DFT results

At the harmonic transition-state theory on r²SCAN+rVV10//rev-vdW-DF2 level, the reaction cyclo[CH2CH2CH2CH2CH]* → cyclo[CH2CH2CH2CHCH]* + H* on Al-terminated γ-TiAl(110) (remark: the same calculation in rev-vdW-DF2 missed its lab check on barriers; the slab's lower magnetic state isn't used) shows a base-10 logarithm of the forward reaction rate constant in s⁻¹ at 200 °C of 5.3, a base-10 logarithm of the forward reaction rate constant in s⁻¹ at 300 °C of 6.6, a base-10 logarithm of the forward reaction rate constant in s⁻¹ at 400 °C of 7.5 and a log10 of the reverse rate constant in s⁻¹ at 300 °C, per site at unit coverages of 3.2.